At the B2GP-PLYP-D3(BJ)//ωB97X-D3(BJ) level, gaseous W(OMe)2⁻ (quartet, anion of: dimethoxotungsten) (remark: the ion is at best metastable) shows a doublet-state electronic energy with respect to the quartet state of 0.09 eV. At the B2GP-PLYP-D3(BJ)//ωB97X-D3(BJ) level, gaseous CuO2 (name: copper dioxide) (remark: the doublet is spin-contaminated, so the true gap may differ much; a ground state's spin is unsure) shows a doublet-state electronic energy with respect to the quartet state of 0.12 eV. According to r²SCAN-D4//ωB97X-D3(BJ), gaseous MoO(acac)2⁻ (quartet, anion of: bis(acetylacetonato)oxomolybdenum) (remark: a ground state's spin is unsure) has a doublet-state electronic energy with respect to the quartet state of 0.45 eV. At the PBE0-D3(BJ)//ωB97X-D3(BJ) level, gaseous WSF (name: fluorosulfidotungsten) (remark: the doublet is spin-contaminated, so the true gap may differ much) shows a doublet-state electronic energy with respect to the quartet state of 0.55 eV. At the r²SCAN-D4//ωB97X-D3(BJ) level, gaseous RuOI (name: iodooxoruthenium) (remark: the doublet is spin-contaminated, so the true gap may differ much; a ground state's spin is unsure) shows a doublet-state electronic energy with respect to the quartet state of 0.24 eV. At the ωB97M-V//ωB97X-D3(BJ) level, gaseous Mo(iPrCp)H2 (name: dihydrido(isopropylcyclopentadienyl)molybdenum) shows a doublet-state electronic energy with respect to the quartet state of 0.20 eV. At the PBE0-D3(BJ)//ωB97X-D3(BJ) level, gaseous ReMe3⁻ (quartet, anion of: trimethylrhenium) shows a doublet-state electronic energy with respect to the quartet state of 0.29 eV. At the B2GP-PLYP-D3(BJ)//ωB97X-D3(BJ) level, gaseous ReOF⁺ (quartet, cation of: fluorooxorhenium) (remark: the doublet is spin-contaminated, so the true gap may differ much) shows a doublet-state electronic energy with respect to the quartet state of 0.34 eV. According to PBE0-D3(BJ)//ωB97X-D3(BJ), gaseous CoOCl⁺ (quartet, cation of: chlorooxocobalt) (remark: the doublet is spin-contaminated, so the true gap may differ much; a ground state's spin is unsure) has a doublet-state electronic energy with respect to the quartet state of 0.33 eV. According to r²SCAN-D4//ωB97X-D3(BJ), gaseous CoCp(N2)⁺ (quartet, cation of: (cyclopentadienyl)(dinitrogen)cobalt) (remark: the doublet is spin-contaminated, so the true gap may differ much) has a doublet-state electronic energy with respect to the quartet state of 0.06 eV. At the ωB97M-V//ωB97X-D3(BJ) level, gaseous Ir(dmae)⁻ (quartet, anion of: (2-dimethylaminoethoxo)iridium) (remark: a ground state's spin is unsure) shows a doublet-state electronic energy with respect to the quartet state of 0.14 eV. At the r²SCAN-D4//ωB97X-D3(BJ) level, gaseous TaI3⁻ (quartet, anion of: tantalum triiodide) (remark: the doublet is spin-contaminated, so the true gap may differ much) shows a doublet-state electronic energy with respect to the quartet state of 0.40 eV.